Cu₂ZnSnTe₃Se (Cm) by HSE06 -> calculated band gap 0.40 eV
Li4Sr3Si2N6 (C2/m) by r²SCAN -> net magnetization 0.00 μB per atom
Rb₂Pb₂Te₃(110) surface (Pnma) by r2SCAN+rVV10 -> surface formation energy 0.30 J/m2
AuSn7Ge16O48 (C2) by r²SCAN -> ρ_calc 5.16 g/cm³, formation energy with respect to competing phases 101 meV/atom, E_coh 4.78 eV atom⁻¹